Computed values

DD-PBE0 gives N occupying the oxygen site in underdense a-InGaZnO₄ (ρ = 4.75 g cm⁻³) (at an O site originally bonded to Ga at 1.84 Å, In at 2.04 Å, In at 2.11 Å) (remark: a learned potential made the glass; not checked against measurements, and a related check on crystals missed; one site in one model) a transition level below conduction band (+1/-1) of 1.82 eV and a transition level above valence band (+1/-1) of 2.26 eV.
DFT (r2SCAN) predicts that an O atom (neighbours Ga at 1.93 Å (which has 5 O), Zn at 2.01 Å (4 O), In at 2.17 Å (6 O), In at 2.28 Å (5 O); 2.52 Å from the defect) at an O vacancy holding two H (charge 0; as two H on metals; the missing O was bonded to 3 In and 1 Zn; nearest metals Zn at 2.1 Å, In at 2.2 Å, In at 2.3 Å, In at 2.5 Å and Zn at 3.1 Å) in amorphous oxide with a metal composition of In:Ga:Zn = 4:2:3 (remark: not checked against measurements; a learned potential made the glass; with the core hole its sign may differ) has an initial-state O 1s binding-energy shift (relative to its element's mean in the defect-free film) of -0.04 eV and an initial-state O 1s binding-energy shift (relative to the same atom without the defect) of 0.38 eV.
ωB97X-D3(BJ) predicts that the transition state of the gas-phase reaction CoCp(CO) + Si(NH2)4 → CoH(NHSi(NH2)3)Cp(CO) (singlet path; second reactant: a molecular model of an amino group; surface modeled: silicon nitride) has a H-N distance (breaking bond) of 1.58 Å, a H-N Mayer bond order (breaking bond) of 0.22, a Co-H distance (forming bond) of 1.45 Å, a Co-H Mayer bond order (forming bond) of 0.67, a Co-N distance (forming bond) of 1.92 Å and a Co-N Mayer bond order (forming bond) of 0.67.
r2SCAN+rVV10 gives GaN(0001), with OH on three in four of the top Ga atoms and H2O on the rest, after replacing 2.9 OH per nm² by Cl (1.05 nm² cell) (remark: the polar slab has an unscreened field; the starting surface has a lower form) a highest occupied level of the slab's upper half (relative to vacuum) of -6.95 eV and a lowest unoccupied level of the slab's upper half (relative to vacuum) of -3.45 eV.
r2SCAN+rVV10 gives Ru(0001) with O preadsorbed in 25% of the hcp hollows (2×2) after an uptake of 15.9 × 10¹⁴ F atoms/cm² (1.01 nm² cell) (remark: a rebuilt layer, which a real surface needn't reach; from a provisional projection) a mean ICOHP of the intact back bonds to O, Ru before the modification (surface Ru bonded to 1 F of the added atoms) of -1.67 eV and a mean ICOHP of the intact back bonds to O, Ru after the modification (surface Ru bonded to 1 F of the added atoms) of -1.65 eV.
r2SCAN+rVV10 predicts that initially clean Al(100) after adsorption of 0.8 Cl atoms per nm² (1.27 nm² cell) has a mean Bader charge (added Cl bonded to 2 Al) of -0.92 e and a mean Cl-Al bond length (added Cl bonded to 2 Al) of 2.383 Å.
r2SCAN+rVV10//rev-vdW-DF2 predicts that dissociation of adsorbed C₂H₆ into 2 adsorbed CH₃ on the Si-terminated CoSi₂(111) surface (remark: not checked against measurements) has a reaction energy (each species adsorbed separately) of -0.58 eV.
PBEsol + Boltzmann transport with a constant relaxation time predicts that hexagonal Ag1 In3 Zr5 [P6₃/mcm, #193] (r2SCAN structure) (remark: the same calculation in r2SCAN missed its lab check on Hall coefficients for a constant mean free path; a component's sign depends on the scattering that is assumed; so anisotropic that a polycrystal's value can lie far from the mean) has an ordinary weak-field Hall coefficient at 295 K (negative if electron-like) (field along a) of -3.05 ×10⁻¹⁰ m³/C, an ordinary weak-field Hall coefficient at 295 K (negative if electron-like) (field along c) of 12.3 ×10⁻¹⁰ m³/C and an ordinary weak-field Hall coefficient at 295 K (negative if electron-like) (averaged over directions) of 2.08 ×10⁻¹⁰ m³/C.
r2SCAN-D4//ωB97X-D3(BJ) predicts that the gas-phase ion-pair formation e⁻ + InMe2(iPr) → InMe(iPr)⁺ + CH3⁻ + e⁻ (remark: not checked against measurements) has a thermochemical threshold energy at 0 K of 8.24 eV.
r2SCAN+rVV10 predicts that a surface Cu atom (bonded to 9 Cu, and to Cl and P of the adsorbate; 0.2 Å above the adsorbate-free surface's top heavy atom) beside reacted PCl3 (split into P (on Cu) and 3 × Cl (on Cu)) on bare Cu(111) (coverage 1.14 per nm²) (remark: other products may be lower) has a shortest bond length Cu-Cu of 2.47 Å, a longest bond length Cu-Cu of 2.70 Å, a bond length Cu-Cl (to the adsorbate) of 2.40 Å and a bond length Cu-P (to the adsorbate) of 2.65 Å.
HISS predicts that Os_Si in β-silicon nitride (net spin 1 μB at charge -1 and 0 μB at charge -2, in a metastable form at charge -2) (remark: one charge is never the lowest (negative U); a lower electronic state was found; such values missed their lab check) has a relaxation energy (charge -1, from the geometry of charge -2) of 0.81 eV, a Huang Rhys factor (charge -1, from the geometry of charge -2) of 21, an effective phonon energy (charge -1, along the -1/-2 configuration coordinate) of 32 meV, a relaxation energy (charge -2, from the geometry of charge -1) of 0.77 eV, a Huang Rhys factor (charge -2, from the geometry of charge -1) of 20 and an effective phonon energy (charge -2, along the -1/-2 configuration coordinate) of 31 meV.
HSE06 (partly with r2SCAN force constants) + T-matrix gives Zr on Si's site in 4H-SiC [P63mc] (4H polytype, quasi-cubic (k) Si site, neutral) (remark: not checked against measurements; from a small supercell, whose images affect the defect strongly) a resonant phonon-scattering frequency of 4.2 THz.
r2SCAN+rVV10 gives O-deficient, B-doped monoclinic Hf₀.₅Zr₀.₅O₂ (P21/c), 12.5% of cation sites holding B and 3.12% of O sites empty for charge neutrality (stress-free, one quasi-random Hf14Zr14B4O62 cell) a mean static permittivity (at fixed strain) of 16.3, a lowest principal static permittivity (at fixed strain) of 14.3, a middle principal static permittivity (at fixed strain) of 16.8 and a highest principal static permittivity (at fixed strain) of 18.0.
HSE06-D3(BJ)//r2SCAN+rVV10 gives the reaction Sn(hfac)4* → Sn vacancy + Sn(hfac)4(g) at a top Sn atom (originally bonded to 5 O and 1 F) on rutile SnO₂(110) fluorinated to a coverage of 9.3 F atoms/nm² (1.29 nm² cell) (remark: not checked against measurements; a state may be metastable; crowded by its periodic images; sensitive to the slab's thickness; the last uptake includes an O atom's return to its site) a desorption energy of the etch product of 1.33 eV.
r2SCAN+rVV10 predicts that a surface Si atom (bonded to 4 O, and to O of the adsorbate; 1.5 Å below the adsorbate-free surface's top heavy atom) beside intact adsorbed AlMe2(OiPr) on a-SiO₂ (4.1 OH/nm²) (coverage 0.69 per nm²) (remark: one small patch, and a learned potential made the glass; the surface is metastable, as it has a lower form; at best metastable, as a reacted form is lower) has a shortest bond length Si-O of 1.64 Å, a longest bond length Si-O of 1.97 Å and a bond length Si-O (to the adsorbate) of 1.73 Å.
r2SCAN ΔSCF predicts that an In atom (neighbours O at 2.01, 2.05, 2.10, 2.15, 2.40 and 2.63 Å; nearest metal Ga at 2.94 Å; 3.39 Å from the defect) at interstitial H (charge +1; as a hydroxyl; nearest metals Zn at 2.4 Å, Ga at 2.5 Å, In at 2.6 Å, In at 2.9 Å and Ga at 3.0 Å) in amorphous oxide with a metal composition of In:Ga:Zn = 3:2:1 (remark: not checked against measurements; a learned potential made the glass; without the cell's charged background, about 0.2 eV higher per unit of positive charge) has a core-level In 3d binding-energy shift (relative to its element's mean in the defect-free film) of 0.15 eV.
HSE06 + transition-state theory with a kT/h prefactor predicts that oxygen vacancy (V_O) close to the interface between amorphous SiO₂ and amorphous InGaZnO₄ (model 2) (0.5 Å into the amorphous InGaZnO4 from interface 2, total charge +2, reaction: H in the O vacancy + H on a nearby anion → the vacancy + H2) (remark: one path at one site in one model; an end point may not be fully relaxed; more than one step, with one saddle converged; not checked against measurements) has a log10 of the zero-point-corrected forward rate per second (at 125 °C) of -14.9 and a log10 of the zero-point-corrected forward rate per second (at 400 °C) of -3.3.
unimolecular rate theory on CCSD(T)//PBE0-D3(BJ) predicts that gaseous AlBr3 (10 Pa in 100 Pa of N2) (remark: the same calculation in ωB97M-V missed its lab check on main-group rates) has a log10 of an upper bound on the total one-step unimolecular decomposition rate in s⁻¹ (100 °C) of -42.6, a log10 of an upper bound on the total one-step unimolecular decomposition rate in s⁻¹ (200 °C) of -30.9, a log10 of an upper bound on the total one-step unimolecular decomposition rate in s⁻¹ (300 °C) of -23.4 and a log10 of an upper bound on the total one-step unimolecular decomposition rate in s⁻¹ (400 °C) of -18.1.
HSE06 on r2SCAN geometries gives an O atom (bonded to 3 In and 1 Ga; 3.62 Å from the defect) at interstitial H (charge -1; as H on metal; nearest metals Ga at 1.5 Å, In at 1.9 Å, In at 3.1 Å, Ga at 3.2 Å and Ga at 3.2 Å) in amorphous In-Ga mixed oxide with a molar In-to-Ga ratio of 1:1 (remark: such values missed their lab check; a learned potential made the glass; usually not the lowest form at this charge) a quadrupole coupling C_Q of ¹⁷O of 3.66 MHz.
rev-vdW-DF2 predicts that NH₂ adsorbed on Al/Sc-terminated Al₃Sc(111) (1.16 nm² cell) (remark: the surface itself rearranges; at best metastable in rev-vdW-DF2) has a work function (13.8 per nm²) of 2.25 eV and a mean Bader charge per adsorbate (13.8 per nm²) of -0.85 e.
ωB97M-V//ωB97X-D3(BJ) predicts that the gas-phase dissociative ionization e⁻ + Rh(allyl)(CO) → Rh(allyl) + CO⁺ + 2 e⁻ (remark: not checked against measurements) has a thermochemical threshold energy at 0 K of 16.02 eV.
HSE06-D3(BJ)//r2SCAN+rVV10 gives the ligand transfer O* + NbCl5 → O-NbCl4* + Cl*, which hands Cl to a top In atom (originally bonded to 5 O) on clean In₂O₃(111), bixbyite (D5_3) structure (1.78 nm² cell) (remark: not checked against measurements; other bonds change too) a reaction energy (from the separated reactants to the product) of -4.28 eV and a reaction energy (from the separated reactants to the product, at the best site found) of -3.85 eV.
DFT (r2SCAN) predicts that monoclinic Te4 Ti1 Zr1 [P2/m, #10] (r2SCAN structure, axes b < c < a) (remark: without dispersion, so weakly bound layers or chains may lie too far apart) has a product ρλ of resistivity and mean free path (constant mean free path, from the conductivity's mean over directions) of 58.9 ×10⁻¹⁶ Ω m².
DFT (r2SCAN) gives an O vacancy with added NH near the interface of amorphous Al₂O₃ on amorphous InGaZnO₄ (6.4 Å into the amorphous InGaZnO4 from interface 1) (remark: one site in one model; the glass itself may hold the carrier; the passivant doesn't stay bonded at the defect; includes a wider rearrangement of the stack; the same calculation in HSE06 missed its lab check) a transition level above valence band of amorphous InGaZnO4 (+4/0) of 0.90 eV.